Calculated properties

At the HSE06 on r2SCAN geometries level, an O atom (bonded to 2 In and 1 Ga; 2.88 Å from the defect) at interstitial H (charge -1; as a hydroxyl; nearest metals Zn at 2.4 Å, Ga at 2.4 Å, Ga at 2.8 Å, Ga at 3.4 Å and Ga at 3.6 Å) in a-InGaZnO4 cooled at a rate of 270 × 10¹² K/s (remark: such values missed their lab check; a learned potential made the glass; metals trap two of the electrons, and in HSE06 such forms are almost never as stable as charge +1; includes a lasting rearrangement of the glass) shows an electric quadrupole coupling constant C_Q of the O-17 nucleus of 6.22 MHz.